trigonal LaNiO6At in No. 149 / SCAN0 (remark: doubtful) / calculated widest gap near the Fermi level 2.201 eV
monoclinic dipotassium hexabromoosmate(110) slab in No. 12, 11.7 Å thick / HSE / ionization potential 6.20 eV